Calculated properties

| compound | space group | functional | result |
|---|---|---|---|
| BiMg2GaO6 | R3, rhombohedral | r2SCAN meta-GGA | nearest-neighbour bond length d(Ga–O) 1.94 Å; nearest-neighbour bond length d(Mg–O) 2.03 Å; nearest-neighbour bond length d(Bi–O) 2.07 Å |
| K2CuAs | Cmcm | r²SCAN+rVV10 | hole effective mass along the c axis 2.3 m₀; b-axis hole mass mh,b 2.6 m₀; hole effective mass along the a axis 3.9 m₀ |
| KFeBr3 | Pnma | r²SCAN+U+rVV10 shifted to the HSE06 gap | absorption threshold for vertical transitions at α = 1 μm⁻¹ 3.88 eV; calculated absorption onset relative to the band gap 0.11 eV; absorption threshold for vertical transitions at α = 10 μm⁻¹ 4.06 eV; direct absorption coefficient at 589 nm 0.00 per μm; limiting efficiency of a 0.5-micrometre-thick solar cell based on the direct absorption spectrum 0.1 % |
| SrMgAu2In | I-4m2, tetragonal | r2SCAN meta-GGA | D(EF) with spin-orbit interaction 0.51 per eV per atom |
| Ag3(CO3)2 | P-1, triclinic | r²SCAN+rVV10 | Ag 4d orbital occupancy per atom 9.7; occupied Ag 4d band centre relative to the VBM -2.97 eV; C 2p orbital occupancy per atom 1.4; occupied C 2p band centre relative to the VBM -7.24 eV; O 2p orbital occupancy per atom 4.7; occupied O 2p band centre relative to the VBM -4.61 eV |
| Cs3RbCd2F9 | P-3m1 | r2SCAN meta-GGA | orbital-resolved DOS at EF for Cd 4d (eV⁻¹ per Cd atom) 0.40; orbital-resolved DOS at EF for F 2p (eV⁻¹ per F atom) 0.36 |
| Ca4Nb2O9 | P21/c, monoclinic | r2SCAN meta-GGA | mean Bader effective charge QB of Ca 1.59 e; mean Bader effective charge QB of Nb 2.83 e; mean Bader effective charge QB of O -1.34 e |
| Ba3TeS2 | Immm | r²SCAN+rVV10 | zz component of the Te electric-field-gradient tensor in its principal axis system 3.55 ×10²¹ V/m²; EFG asymmetry parameter η at the Te site 0.56; zz component of the S electric-field-gradient tensor in its principal axis system 1.06 ×10²¹ V/m²; EFG asymmetry parameter η at the S site 0.29; size of the S NMR quadrupolar coupling CQ 1.78 MHz; highest NQR transition frequency for S 0.901 MHz |
| Tl2PmYSe4 | P2/m, monoclinic | r²SCAN+rVV10 | me* 0.84 m₀ |
| Pt5AlSb | P4/mmm | r2SCAN meta-GGA | Sb 5p orbital occupancy per atom 3.3; occupied Sb 5p band centre relative to EF -4.76 eV |
| C12H16O4 | P-1, triclinic | r²SCAN+rVV10 | distance to the convex hull 183 meV/atom; atomization energy per atom 4.71 eV atom⁻¹; density ρ 1.39 g/cc |
| Ni7GeSb2 | I4/mmm | r2SCAN meta-GGA | real part of the dielectric constant at a wavelength of 633 nm -11; imaginary permittivity ε″ at 633 nm 17 |
| Sc2H2BrCl3 | P3m1, trigonal | r²SCAN+rVV10 | electron effective mass for density of states calculations 9.2 m₀; conduction-band effective DOS at room temperature 7e+20 per cm³; splitting between the lowest and second-lowest conduction bands 0.00 eV; effective mass (holes) 1.7 m₀; hole density-of-states effective mass 2.9 m₀; hole effective density of states (Nv) at room temperature 1.2e+20 per cm³ |
| Sr3N2 | C2/m, monoclinic | r²SCAN + SOC | spin-splitting energy ΔE (VB) 0.00 meV; valence-band linear Rashba/Dresselhaus spin-splitting coefficient 0.00 eV Å; spin-orbit-induced spin splitting in the conduction band 0.00 meV; SOC-induced spin-splitting parameter α (conduction band) 0.00 eV Å |
| AgCrSe2 | R-3m | r2SCAN meta-GGA | mean Bader effective charge QB of Ag 0.27 e; mean Bader effective charge QB of Cr 1.28 e; mean Bader effective charge QB of Se -0.78 e |
| Ba3Cu2P4 | C2/m, monoclinic | r2SCAN meta-GGA | plasma energy 2.70 eV; square root of the mean-square Fermi velocity 4.18 ×10⁵ m/s; resistivity–mean free path product (ρλ) 32.4 ×10⁻¹⁶ Ω m²; lowest plasma frequency ωp 1.09 eV; maximum plasma energy ħω_p 3.61 eV; ρλ along the most favorable axis 21.2 ×10⁻¹⁶ Ω m² |